Computed values

formula	symmetry	case	theory	remark	average electron effective mass [m_0]
hexagonal KSrCO3F	P-6m2, hexagonal	+1.5% uniaxial strain along [0001]	PBE	-	0.61
rhombohedral Cu2TiWO6	R3, rhombohedral	-	PBE	-	1.02
Mg5Zn2O7	R-3m	-2.25% uniaxial strain along [11-20]	PBEsol	-	0.33
rhombohedral Ba2LaTaO6	R-3, rhombohedral	-0.75% uniaxial strain along [0001]	PBE	-	0.80
rhombohedral ScGa2Al2N5	R3m, rhombohedral	at 5 GPa	SCAN	doubtful	0.26
B3Sb2As	Imm2	-	PBEsol	-	0.30
AuCuI2	P3m1	-	WC	-	0.09
orthorhombic HfTi3O8	Cmmm, orthorhombic	-	PBEsol	doubtful	1.00